Crystal & Case & Method & Remark & Result \\
\hline
hydrogenated amorphous silicon carbonitride (a-SiCN:H, 39 at.% H, Si36N22C28H54 cell) & reaction Si-CH3 + HF → Si-F + CH4 of one molecule with one Si-CH3 bond, at the bond giving the lowest saddle point located & r2SCAN on r2SCAN+rVV10 geometries & barely checked against measurements; the glass is a bond-switching model; probably about 0.2 eV too low, to judge by coupled cluster on molecules & activation barrier (from the molecule's lowest state beside the bond) 1.78 eV \\
unmodified (-111) face of monoclinic-phase HfO2 & etch step CHF3(g) → CF2 (near the surface, with no covalent bond to it) + F (on 1 Hf) + H (on 1 O) (CHF3 breaking its C-F bond), cell area 1.31 nm² & ωB97M-V//r2SCAN+rVV10 & not checked against measurements; a lower path may exist & activation barrier (from the adsorbed state) 1.21 eV; transition-state energy (relative to the separated reactants) 0.44 eV; reverse barrier 0.38 eV; overall barrier (largest rise from any state to a later one) 1.21 eV \\
otherwise hydrogen-terminated 4H-SiC(0001) surface with steps one bilayer high & reaction PH3(g) → PH2* + H* (dissociative adsorption; PH2 goes to the Si atom and H to the C atom) at an atom of a step's edge and the lower terrace's nearest (bare C and bare Si), surface supercell of 2.62 nm² & rev-vdW-DF2//r2SCAN+rVV10 & r2SCAN+rVV10 missed its lab check on barriers & activation barrier (from the adsorbed state) 0.11 eV; transition-state energy (relative to the separated reactants) -1.36 eV; reverse barrier 2.14 eV \\
clean (110) surface of tungsten & reaction Hacac → acac* + H* (by O-H scission; Hacac = acetylacetone (enol)), supercell area of 1.13 nm² & RPBE//r2SCAN+rVV10 & r2SCAN+rVV10 missed its lab check on barriers & activation barrier (from the adsorbed state) 0.78 eV; transition-state energy (relative to the separated reactants) 0.14 eV \\
Ru(0001) with a terrace O density of 8.9 per nm² & etch step *RuO + *O → RuO2(g) (the Ru is an adatom, and takes O from the terrace), cell area 1.01 nm² & RPBE//r2SCAN+rVV10 & not checked against measurements & activation barrier 0.48 eV; reverse barrier (from the adsorbed products) 0.77 eV \\
Si(100)-(2×1):H,OH in which every dimer carries one OH and one H and every OH sits on the same side of the row & etch step (*Si)2(*SiH)Si(OH) + HF(g) → (*Si)(*SiH)SiF(OH) + *SiH (HF breaking the Si-Si back bond), cell area 1.18 nm² & RPBE//r2SCAN+rVV10 & r2SCAN+rVV10 missed its lab check on barriers & activation barrier (from the adsorbed state) 1.92 eV; transition-state energy (relative to the separated reactants) 1.54 eV; reverse barrier 1.84 eV \\
AlN(0001), with NH2 on three in four of the top Al atoms and NH3 on the rest, carrying the product of Ru(tmm)(CO)3 → Ru(tmm)(CO)2* + CO & reaction Ru(tmm)(CO)2* + H2 → Ru(tmm)(CO)2(H2) (which leaves the surface), 1.00 nm² cell & r2SCAN+rVV10 & not checked against measurements; the polar slab has an unscreened field; the precursor's own reaction is doubtful & activation barrier (from the adsorbed state) 0.83 eV; transition-state energy (relative to the separated reactants) 0.75 eV; reaction energy (from the separated reactants to the adsorbed products) -0.02 eV; reaction energy (from the separated reactants to the separated products) 0.49 eV; desorption energy of the gaseous product 0.51 eV \\
hexagonal La2O3(0001) surface with a hydroxyl density of 10.0 OH/nm² & reaction O-H* + HfCl4 → O-HfCl3* + HCl, supercell area of 1.20 nm² & ωB97M-V//r2SCAN+rVV10 & r2SCAN+rVV10 missed its lab check on barriers; a higher saddle may lie on the way; includes a rearrangement of the surface; other bonds change too; the saddle may be that of another motion; the slab has a lower form; the surface has many forms, and lower ones may exist & activation barrier (from the adsorbed state) 1.39 eV \\